First-principles data

In experiments on SrF2 (Fm-3m), a = 5.8 Å (cubic, 300 K) and the density is 4.24 g/cm³ (fluorite). strontiofluorite (SrF₂) was studied in GGA-PBE, where its a-axis length equals 5.864 Å, its volumetric mass density equals 4.137 g/cm^3, its ⟨d_NN⟩ equals 2.539 Å and its minimum pair distance r_min around Sr sites equals 2.539 Å. Within rev-vdW-DF2, ordered Sn₂.₅Ge₀.₅C₂ (space group R3m, no. 160) (+1.5% biaxial strain in the (0001) plane) is found to have a near-Fermi-level density of states (DOS, window half-width ≈ 0.2 eV) of 0.158 states/eV per atom, an E_strain of 1.679 meV per atom and an average in-plane stress (σ_xx + σ_yy)/2 (tensile > 0) of 1.546 GPa.